First-principles data

1. the reaction Si(CH3)3(OC(CH3)(CHC(CH3)(O)))* → Si(CH3)2(OC(CH3)(CHC(CH3)(O)))* + CH3* on Pt(111): rev-vdW-DF2 (remark: this method missed its lab check) activation barrier from the adsorbed reactant 1.12 eV, energy of the transition state relative to the gas-phase reactant -0.69 eV
2. the reaction Mo((CH3)3CN)2(N(CH3)2)2* → Mo((CH3)3CN)2(CH3NCH2)(N(CH3)2)* + H* on Mo(110) precovered with 14.3 Si per nm², 1.75 nm² cell: r²SCAN+rVV10//rev-vdW-DF2 (remark: the same calculation in rev-vdW-DF2 missed its lab check on clean surfaces' barriers; an adsorbed state may be short-lived) activation barrier from the adsorbed reactant 1.79 eV
3. Al(CH<sub>3</sub>)ClI* → Al(CH<sub>3</sub>)I* + Cl* on θ-CuAl<sub>2</sub>(101) (Al/Cu-terminated): RPBE//rev-vdW-DF2 activation barrier from the adsorbed reactant 0.05 eV, energy of the transition state relative to the gas-phase reactant -0.65 eV
4. SiH<sub>3</sub>N(CH<sub>3</sub>)<sub>2</sub>* dissociation to N(CH<sub>3</sub>)<sub>2</sub>* and SiH<sub>3</sub>* on the Si-terminated NbSi<sub>2</sub>(10-12) surface at a precoverage of 6.5 Br nm⁻², in-plane cell area 1.53 nm²: RPBE//rev-vdW-DF2 (remark: the surface itself rearranges; the reactant is unbound in this method, so this means little) activation barrier from the adsorbed reactant 2.92 eV
5. splitting of an adsorbed C<sub>2</sub>H<sub>6</sub> molecule into 2 CH<sub>3</sub> adspecies on Ir(100): RPBE//rev-vdW-DF2 (remark: only an estimate, as no saddle converged; the reactant is unbound in this method, so this means little) activation barrier from the adsorbed reactant 1.73 eV
6. the reaction CNH* → CN* + H* on Al-terminated Ni2Al3(10-11): RPBE//rev-vdW-DF2 activation barrier from the adsorbed reactant 1.52 eV
7. reaction Ru(dmbd)(CO)3* → Ru(CH3C(CH)C(CH2)CH3)(CO)3* + H* on Ru(10-15) precovered with 1.2 dmbd per nm², 1.69 nm² cell, dmbd: 2,3-dimethylbutadiene: r²SCAN+rVV10//rev-vdW-DF2 (remark: the same calculation in rev-vdW-DF2 missed its lab check on clean surfaces' barriers; an adsorbed state may be short-lived) activation barrier from the adsorbed reactant 0.43 eV
8. SiH<sub>3</sub>N(CH<sub>3</sub>)<sub>2</sub>* → SiH<sub>2</sub>N(CH<sub>3</sub>)<sub>2</sub>* + H* on TaSi<sub>2</sub>(10-12), Si-terminated, 7.9 CH<sub>3</sub> nm⁻² precoverage, in-plane cell area 1.53 nm²: r²SCAN+rVV10//rev-vdW-DF2 (remark: the same calculation in rev-vdW-DF2 missed its lab check on clean surfaces' barriers; the surface itself rearranges; an adsorbed state may be short-lived; it may split as it lands; the layer has a lower arrangement that the search missed) activation barrier from the adsorbed reactant 0.85 eV
9. the reaction CH2CHCHC* → CHCHCHC* + H* on Al/Cu-terminated η2-CuAl(001) (axes b < c < a): rev-vdW-DF2 (remark: this method missed its lab check) activation barrier from the adsorbed reactant 0.99 eV
10. SiHCl<sub>3</sub>* → SiCl<sub>3</sub>* + H* on Ni/Si-terminated NiSi(111) with 1.3 iPr-amd per nm², 1.54 nm² cell, iPr-amd: N,N'-diisopropylacetamidinate: optB88-vdW//rev-vdW-DF2 (remark: the same calculation in rev-vdW-DF2 missed its lab check on clean surfaces' barriers; the layer rearranges into a higher form than its reference, and a lower one may exist) activation barrier from the adsorbed reactant 0.59 eV, energy of the transition state relative to the gas-phase reactant -0.06 eV
11. dissociation of adsorbed SiF<sub>3</sub>N(CH<sub>3</sub>)<sub>2</sub> into adsorbed N(CH<sub>3</sub>)<sub>2</sub> and SiF<sub>3</sub> on the (110) surface of tetragonal MoSi<sub>2</sub>, Mo/Si-terminated: rev-vdW-DF2 (remark: this method missed its lab check; DFT didn't follow the whole path) activation barrier from the adsorbed reactant 0.39 eV, energy of the transition state relative to the gas-phase reactant -0.35 eV
12. surface reaction cyclo[CH<sub>2</sub>CHCHCHCHCHCHCH](ads) → cyclo[CCHCH<sub>2</sub>CHCHCHCHCH](ads) + H(ads) on Rh(100): RPBE//rev-vdW-DF2 activation barrier from the adsorbed reactant 0.83 eV
13. surface decomposition of CH<sub>3</sub>CH(CH<sub>3</sub>)CH<sub>3</sub>* to CH<sub>3</sub>CH(CH<sub>2</sub>)CH<sub>3</sub>* + H* on the Al termination of NiAl(100): optB88-vdW//rev-vdW-DF2 (remark: the same calculation in rev-vdW-DF2 missed its lab check) activation barrier from the adsorbed reactant 1.06 eV, energy of the transition state relative to the gas-phase reactant 0.61 eV
14. dissociation step *CHC(CH)O → *CHCO + *CH on the (110) facet of RuAl terminated by both Al and Ru: r²SCAN+rVV10//rev-vdW-DF2 (remark: the same calculation in rev-vdW-DF2 missed its lab check; the slab's lower magnetic state isn't used) activation barrier from the adsorbed reactant 0.47 eV
15. reaction Si<sub>3</sub>H<sub>8</sub>* → SiH<sub>3</sub>SiH<sub>2</sub>* + SiH<sub>3</sub>* on Si-terminated C54-TiSi<sub>2</sub>(111) precovered with 15.4 F per nm², in-plane cell area 1.36 nm²: rev-vdW-DF2 (remark: this method missed its lab check on clean surfaces' barriers; the surface itself rearranges; the layer rearranges into a lower form than its reference; an adsorbed state may be short-lived; it may split as it lands; the layer has a lower arrangement that the search missed; counts from the reactant's rearranged layer; the top may be too high, as its layer is in a higher form than the reactant's; may include a further rebuilding of the surface; only an estimate, as no saddle converged) activation barrier from the adsorbed reactant 2.79 eV
16. the reaction CHOH* → CH* + OH* on Hf/N-terminated HfN(100): RPBE//rev-vdW-DF2 activation barrier from the adsorbed reactant 0.48 eV
17. reaction H2* → 2 H* on Ru/Si-terminated CsCl-type RuSi(110) precovered with 14.4 H per nm², in-plane cell area 0.97 nm²: r²SCAN+rVV10//rev-vdW-DF2 (remark: the same calculation in rev-vdW-DF2 missed its lab check on clean surfaces' barriers; getting through the layer probably has a higher barrier; the top lies below the separated reactants or products) activation barrier from the adsorbed reactant -0.16 eV, reverse activation barrier from the separately adsorbed products 0.13 eV, energy of the transition state relative to the gas-phase reactant -0.21 eV
18. reaction Ta((CH3)3CN)(HN(CH3)2)(NH2)* → Ta((CH3)3CN)(NH2)* + HN(CH3)2* on N-terminated ε-TaN(10-11): RPBE//rev-vdW-DF2 (remark: the saddle is mainly another motion than the bond's breaking) activation barrier from the adsorbed reactant 1.20 eV
19. Al<sub>3</sub>Ta(110) surface reaction AlH(CH<sub>3</sub>)<sub>2</sub>* → Al(CH<sub>3</sub>)<sub>2</sub>* + H* (Al-terminated slab, 17.2 at./nm² of preadsorbed Al), in-plane cell area 1.4 nm²: rev-vdW-DF2 (remark: this method missed its lab check on clean surfaces' barriers) activation barrier from the adsorbed reactant 0.42 eV, reverse activation barrier from the separately adsorbed products 0.38 eV, energy of the transition state relative to the gas-phase reactant -0.73 eV, energy of the transition state less that on the clean surface, both relative to the gas 0.52 eV
20. reaction CH<sub>3</sub>CH* → CH<sub>2</sub>CH* + H* on Al-terminated D023-ZrAl<sub>3</sub>(110): r²SCAN+rVV10//rev-vdW-DF2 (remark: the same calculation in rev-vdW-DF2 missed its lab check) activation barrier from the adsorbed reactant 1.24 eV
21. the reaction MoOBr4* → MoOBr3* + Br* on Si-terminated Mo5Si3(110): rev-vdW-DF2 (remark: this method missed its lab check) activation barrier from the adsorbed reactant 0.09 eV, energy of the transition state relative to the gas-phase reactant -3.77 eV
22. the reaction Al(C2H5)3* → Al(C2H5)2* + C2H5* on Al/Ir-terminated IrAl(110) precovered with 9.8 F per nm², 1.02 nm² cell: RPBE//rev-vdW-DF2 (remark: the surface itself rearranges; an adsorbed state may be short-lived; it may split as it lands; the layer has a lower arrangement that the search missed; the saddle has no imaginary mode on a rigid slab; the search may have missed a lower arrangement of the layer; may include a further rebuilding of the surface) activation barrier from the adsorbed reactant 0.02 eV
23. reaction Co(EtCp)2* → Co(cyclo[C(CHCH3)CHCHCHCH])(EtCp)* + H* on Si-terminated CoSi2(111) precovered with 2.0 (EtCp) per nm², in-plane cell area 1.49 nm²: r²SCAN+rVV10//rev-vdW-DF2 (remark: the same calculation in rev-vdW-DF2 missed its lab check on clean surfaces' barriers; the layer rearranges into a higher form than its reference, and a lower one may exist; the search may have missed a lower arrangement of the layer) activation barrier from the adsorbed reactant 1.61 eV, energy of the transition state relative to the gas-phase reactant 0.60 eV, energy of the transition state less that on the clean surface, both relative to the gas 1.22 eV